Simulation summary

| Crystal | Case | Functional | Remark | ¹⁷O quadrupole coupling constant (C_Q) [MHz] | Electric field gradient asymmetry parameter |
|---|---|---|---|---|---|
| amorphous phase of InGaZnO₄ (3 K/ps quench) | O atom (bonded to 3 In; 2.91 Å from the defect) at interstitial H (charge -1; as H on metal; nearest metals In at 1.8 Å, Ga at 1.9 Å, Ga at 2.5 Å, Ga at 2.8 Å and In at 3.8 Å) | r²SCAN | such values missed their lab check; a learned potential made the glass; usually not the lowest form at this charge; includes a lasting rearrangement of the glass; the sign means little, as η is near 1 | 4.24 | 0.95 |